Simulation summary

Calculations on gaseous GeCl3(dmae) (name: trichloro(2-dimethylaminoethoxy)germane) with ωB97X-D3(BJ) yield a minimum bond angle θ(Cl–Ge–N) of 85 °, a maximum bond angle θ(Cl-Ge-N) of 170 °, a minimum bond angle θ(Cl–Ge–O) of 93 °, a maximum bond angle θ(Cl-Ge-O) of 129 ° and a nitrogen–germanium–oxygen angle of 79 °.